formula, symmetry, system, theory, remark, result
"O_i defect in amorphous In-Ga-Zn oxide, cation ratio In:Ga:Zn = 1:2:1", -, "at a site where it rests at charge 0 as a peroxide ion, with O bonded to In at 2.11 Å, Zn at 2.11 Å, and O bonded to Ga at 1.85 Å, In at 2.32 Å", HSE06 (relaxed in HSE06), "a learned potential made the glass; not checked against measurements, and a related check on crystals missed; one site in one model", effective correlation energy U -0.30 eV
zincblende SiGe, -, "Ge-site vacancy paired with an interstitial O atom, an ordered alloy, net spin 1 μB at charge -1 and 0 μB at charge -2", hybrid DFT (HSE06), the same atoms are lower as another defect, mass-weighted displacement ΔQ between the charge states (-1/-2) 2.48 amu^½ Å; largest displacement of an atom between the charge states (-1/-2) 0.14 Å
"reactant-side complex (gas-phase ligand exchange, Al(CH3)2Cl + SiH(CH3)3 → AlH(CH3)2 + SiCl(CH3)3)", -, singlet, r2SCAN-D4//ωB97X-D3(BJ), not checked against measurements, enthalpy at 298 K relative to the separated reactants -40.9 kJ/mol
H adatom on Ir(211) at an hfac precoverage of 1.6×10¹⁴ cm⁻², -, "1.82 nm² cell, hfac: hexafluoroacetylacetonate", r2SCAN+rVV10//rev-vdW-DF2, the same calculation in rev-vdW-DF2 missed its lab check on clean surfaces; the clean surface's cell may differ in width, change in adsorption energy from the clean surface (positive if weaker) 0.05 eV
amorphous In-Ga-Zn oxide (In:Ga:Zn = 2:1:3), -, "Zn atom (bonded to 5 O; 3.27 Å from the defect) at an O vacancy holding one H (charge -1; as H on metal; the missing O was bonded to 2 In and 1 Ga; nearest metals Ga at 2.0 Å, In at 2.4 Å, In at 2.4 Å, Zn at 3.1 Å and Ga at 3.1 Å)", DFT (r2SCAN), "such values missed their lab check; a learned potential made the glass; it may ionize in a larger cell; metals trap two of the electrons, and in HSE06 such forms are almost never as stable as charge +1; includes a lasting rearrangement of the glass", quadrupole coupling C_Q of ⁶⁷Zn 19.7 MHz; field-gradient asymmetry η 0.50
clean gold (111) surface, -, "ordered monolayer of the amine C6H7N (R-NH2 → RNH2*, R = phenyl)", r2SCAN+rVV10 on rev-vdW-DF2 geometries, "this kind of calculation missed its lab check; without the herringbone reconstruction; at one density or more, no molecule is bonded to the surface; at one density or more, not every molecule is bonded to the surface", "packing density with the lowest energy per molecule (out of 3.43, 3.92 and 4.58) 3.92 molecules/nm²"
α-gallium(III) nitride, -, "N-site O paired with Ga-site Sn, charge 0, Cs symmetry, local vibrational mode: the only one, in a phonon gap", DFT (r2SCAN), "its lab check passed, but had no case like this", isotope shift of the harmonic wavenumber (¹⁸O in place of ¹⁶O at the defect's O) -4.0 cm-1
0.5 ML O(3-fold hollow)/Mo(110)-(2×1), -, "surface Mo atom (bonded to H, O and 10 Mo; 1.1 Å below the adsorbate-free surface's top heavy atom) beside intact adsorbed SiH3(NMe2), coverage 0.89 per nm²", r2SCAN+rVV10, "at best metastable, as a reacted form is lower", bond length Mo-H 1.89 Å; bond length Mo-O 2.09 Å; shortest bond length Mo-Mo 2.62 Å; longest bond length Mo-Mo 3.21 Å
(0001) face of β-Si3N4 bearing 6.0 NH2 and 6.0 NH per 100 Å², -, "reaction N-H* + Al(OiPr)3 → N-Al(OiPr)2* + iPrOH (first ligand exchange), 1.50 nm² cell", rev-vdW-DF2//r2SCAN+rVV10, r2SCAN+rVV10 missed its lab check on barriers, activation barrier (from the adsorbed state) 1.10 eV; transition-state energy (relative to the separated reactants) -1.04 eV; reverse barrier (from the adsorbed products) 0.37 eV
SnS-type monolayer PbGeS2 with Ge and S in the upper half and Pb and S in the lower half, -, relaxed from a polar start, r2SCAN+rVV10, not checked against measurements; another form is lower than the polar one, shortest Pb-S distance (Pb with 5 neighbors) 2.65 Å; longest Pb-S distance (Pb with 5 neighbors) 3.13 Å; shortest Ge-S distance (Ge with 5 neighbors) 2.40 Å; longest Ge-S distance (Ge with 5 neighbors) 3.40 Å
titanium silicocarbide, #194, "O trapped at a vacancy of Si, O next to 3 Ti", DFT (r2SCAN), -, vibrational energy ħω of O in the fixed host (lowest of three modes) 53 meV; vibrational energy ħω of O in the fixed host (middle of three modes) 53 meV; vibrational energy ħω of O in the fixed host (highest of three modes) 56 meV
amorphous InGaZnO_x (In/Ga/Zn molar ratio 2/3/1), -, "O atom (neighbours Ga at 1.88 Å (which has 5 O), Ga at 1.97 Å (5 O), In at 2.14 Å (6 O), In at 2.26 Å (6 O)), defect-free, quenched sample 3, 1 eV broadening, energy scale calibrated to ZnO's measured peak", r2SCAN with a full core hole, such values missed their lab check; a learned potential made the glass, onset of the O K-edge absorption (where the cross-section reaches 0.25 Mb) 532.53 eV; centroid of the O K-edge absorption (over 528 to 548 eV) 539.21 eV; peak energy of the O K-edge absorption (1st of 4 peaks) 534.1 eV; peak energy of the O K-edge absorption (2nd of 4 peaks) 537.5 eV; peak energy of the O K-edge absorption (3rd of 4 peaks) 542.0 eV; peak energy of the O K-edge absorption (4th of 4 peaks) 546.0 eV